V_O–H complex near the a-HfO₂/a-SiO₂ interface, within non-crystalline HfO₂, 2.7 Å from interface no. 1 / r2SCAN (remark: one site in one model; a metastable level in HSE06; the glass itself may hold the carrier; the same calculation in HSE06 missed its lab check) / thermodynamic charge-state transition energy (+1/0) measured from the valence band top of amorphous HfO₂ 4.25 eV
interstitial oxygen near the interface between amorphous HfO₂ and the underlying amorphous Al₂O₃, host: amorphous Al₂O₃, depth from interface 2: 0.3 Å, coordination at charge 0: 2 Al + 1 Hf, at charge -2: 2 Al + 1 Hf / HSE06 (remark: one site in one model; a metastable level; includes a wider rearrangement of the stack; the defect moves or rebonds away from this site; not converged with the cell's size; this method missed its lab check) / thermodynamic charge-state transition energy (-1/-2) measured from the valence band top of amorphous HfO₂ 1.40 eV / (-1/-2) charge transition level below the CBM of amorphous HfO₂ 4.15 eV / thermodynamic charge-state transition energy (-1/-2) measured from the valence band top of amorphous Al₂O₃ 1.17 eV / (-1/-2) charge transition level below the CBM of amorphous Al₂O₃ 4.27 eV